r²SCAN predicts that an O atom (bonded to 1 In, 1 Ga and 2 Zn; 3.49 Å from the defect) at interstitial H (charge -1; as a hydroxyl; nearest metals Ga at 2.4 Å, In at 2.5 Å, In at 2.8 Å, In at 3.2 Å and Zn at 3.3 Å) in a-InGaZnO$_4$ model prepared by cooling at 3 K/ps (remark: not checked against measurements; a learned potential made the glass; it may ionize in a larger cell; metals trap two of the electrons, and in HSE06 such forms are almost never as stable as charge +1; includes a lasting rearrangement of the glass; without the cell's charged background, about 0.2 eV higher per unit of positive charge; with the core hole its sign may differ) has an initial-state O 1s binding-energy shift (relative to its element's mean in the defect-free film) of -0.36 eV and an initial-state O 1s binding-energy shift (relative to the same atom without the defect) of -0.26 eV.